DFT results

We ran LAK on r2SCAN geometries on a Ga atom (bonded to 4 O; 3.81 Å from the defect) at interstitial H (charge -1; as H on metal; nearest metals Ga at 1.6 Å, Ga at 3.3 Å, Zn at 3.5 Å, Zn at 3.5 Å and Ga at 3.6 Å) in low-density a-InGaZnO4 model with ρ = 4.75 g·cm⁻³ (remark: such values missed their lab check; a learned potential made the glass; usually not the lowest form at this charge; includes a lasting rearrangement of the glass) and found that its NQCC C_Q for Ga-71 is -17.1 MHz.
When the reaction Si-H* + Si2H6 → Si-SiH3* + SiH4 (ligand exchange on a hydrogen-ended surface) on Si(100)-(2×1):H (one H per dimer atom) (1.18 nm² supercell) is calculated with HSE06-D3(BJ)//r2SCAN+rVV10 with a CCSD(T) cluster correction (remark: not checked against measurements), the E_act (adsorbed reactants → TS) is 2.64 eV, the E(TS) − E(separated reactants) is 2.15 eV, the Ea,rev (from adsorbed products) is 2.73 eV and the maximum rise in energy from any state to a later one on the full reaction and desorption profile is 2.64 eV.
When the aqueous cleavage of the Si-O bond of Si(CH3)3-OSi(CH3)3 by acid hydrolysis with H3O⁺ (3 further explicit waters, etchant at 1 mol/L, direct path with no adduct) is calculated with ωB97M-V/C-PCM//B3LYP-D4 (remark: this method missed its lab check; a structure keeps a stray imaginary mode; probably too high, as the hydronium must stay beside the bond), the Gibbs energy of activation at 25 °C taken as the largest increase from the reactants or any preceding minimum is 87.1 kJ mol⁻¹ and the lg(k/s⁻¹) per bond from Eyring theory at 25 °C and c(etchant) = 1 mol/L is -2.5.
When CH3NC(CH3)NCH* + O* → CH3NC(CH3)NC* + OH* on Ru(10-15) is calculated with harmonic transition-state theory on optB88-vdW//rev-vdW-DF2 (remark: the same calculation in rev-vdW-DF2 missed its lab check on barriers), the base-10 logarithm of the per-site forward rate constant in s⁻¹ at 200 °C and unit coverages is 0.2, the base-10 logarithm of the per-site forward rate constant in s⁻¹ at 300 °C and unit coverages is 2.6, the base-10 logarithm of the per-site forward rate constant in s⁻¹ at 400 °C and unit coverages is 4.3 and the log10 of the backward rate constant in site⁻¹ s⁻¹ at 300 °C and unit coverages is 1.5.
When a C atom (in C6H19N3Sb; bonded to 3 H and N; C-N 1.48 Å; one of 2 alike) of reacted Sb(NMe2)3 (turned into C6H19N3Sb (with H from the slab, on O)) on OH-terminated α-cristobalite SiO2(101) bearing 4.9 single Si–OH groups per square nanometer (surface coverage 0.61 nm⁻²) is calculated with r2SCAN ΔSCF on r2SCAN+rVV10 geometries (remark: not checked against measurements; other products may be lower; less sure, as electrons probably drifted into a level that the hole pulls down), the core-level C 1s binding-energy shift (relative to C bonded to 3 H and N in gaseous Sb(NMe2)3) is 0.75 eV and the final-state (screening) part of the C 1s shift (relative to C bonded to 3 H and N in gaseous Sb(NMe2)3) is -0.57 eV.
We ran r²SCAN on the I2-type BSF on (0001) in Hf (P6_3/mmc) (εxx = εyy = +2%, with x and y in the plane) (remark: not checked against measurements) and found that its fault energy per unit area is 372 mJ/m².
We ran GGA-PBEsol on Zn segregated at the Σ9 (221)[1-10] symmetric tilt grain boundary in fcc Cu (0.77 nm² per solute atom) (remark: only its sign in r2SCAN was checked against measurements) and found that its change in ideal work of separation per segregant atom, Rice-Wang thermodynamic model, segregant remaining at its as-fractured site (negative if embrittling) is -0.19 eV.
We ran r2SCAN+rVV10 on polar orthorhombic (Pca21) HfO2 with Al on 12.5% of the cation sites and compensating vacancies on 3.12% of the O sites ((001) film at 0% biaxial strain, one quasi-random Hf28Al4O62 cell, single domain, axis 1 the long one and 3 along the polarization as counted from fluorite) (remark: not checked against measurements; a more distorted form of the stress-free polar phase is lower) and found that its e33 piezoelectric coefficient is -2.47 C/m2, its e31 piezoelectric coefficient is -2.40 C/m2, its e32 piezoelectric coefficient is -1.74 C/m2, its e15 piezoelectric coefficient is -0.22 C/m2 and its e24 piezoelectric coefficient is 0.44 C/m2.